r²SCAN on r²SCAN+rVV10 geometries gives reacted HF (split into F (on Al) and H (on O)) on bare a-Al2O3 surface (surface coverage 0.90 nm⁻²) (remark: one small patch, and a learned potential made the glass; other products may be lower) a shift of the vacuum level by the adsorbate (relative to the adsorbate-free surface) of 0.25 eV.

r²SCAN on r²SCAN+rVV10 geometries gives reacted acetic acid (inserted into a surface Si-Si bond) on Si(100)-2×1 surface saturated with H–Si–Si–NH2 dimers, all oriented the same way within a row (surface coverage 0.85 nm⁻²) (remark: other products may be lower) a shift of the vacuum level by the adsorbate (relative to the adsorbate-free surface) of -0.20 eV.

r²SCAN on r²SCAN+rVV10 geometries gives intact adsorbed hexafluoroacetylacetone (enol) on HfO2(-111) (monoclinic, hydroxylated, 2.3 terminal OH nm⁻² + 2.3 bridging OH nm⁻²) (surface coverage 0.76 nm⁻²) (remark: at best metastable, as a reacted form is lower; a bond of the surface opens) a shift of the vacuum level by the adsorbate (relative to the adsorbate-free surface) of -0.24 eV.

r²SCAN on r²SCAN+rVV10 geometries predicts that intact adsorbed AlMe2(OiPr) on amorphous SiO2 with 4.1 Si-CH3 per nm² (coverage 0.69 per nm²) (remark: one small patch, and a learned potential made the glass) has a shift of the vacuum level by the adsorbate (relative to the adsorbate-free surface) of -0.12 eV.

r²SCAN on r²SCAN+rVV10 geometries gives reacted SiHCl3 (split into Cl2HSi (on O) and Cl (on Ga)) on amorphous InGaZnO4 bearing 6.9 OH groups per square nanometer (surface coverage 0.86 nm⁻²) (remark: one small patch, and a learned potential made the glass; the surface is metastable, as it has a lower form; other products may be lower) a shift of the vacuum level by the adsorbate (relative to the adsorbate-free surface) of 0.23 eV.

r²SCAN on r²SCAN+rVV10 geometries predicts that the adsorbed product of the step N-H* + AlMe3 → N-AlMe2* + CH4 on NH2/NH-terminated β-Si3N4(0001) with 6.0 NH2 nm⁻² and 6.0 NH nm⁻² (surface coverage 0.67 nm⁻²) (remark: the product may have lower forms) has a shift of the vacuum level by the adsorbate (relative to the adsorbate-free surface) of 0.42 eV.

r²SCAN on r²SCAN+rVV10 geometries predicts that intact adsorbed SiF4 on clean MgO(100) slab (surface coverage 0.71 nm⁻²) has a shift of the vacuum level by the adsorbate (relative to the adsorbate-free surface) of 0.53 eV.

r²SCAN on r²SCAN+rVV10 geometries predicts that the adsorbed product of the step S-H* + Hf(NMe2)4 → S-Hf(NMe2)3* + HNMe2 on zinc-blende ZnS(110), with one H2S for each top Zn, a third of them split into SH and H (surface coverage 0.82 nm⁻²) (remark: the surface is metastable, as it has a lower form; the product may have lower forms) has a shift of the vacuum level by the adsorbate (relative to the adsorbate-free surface) of -0.20 eV.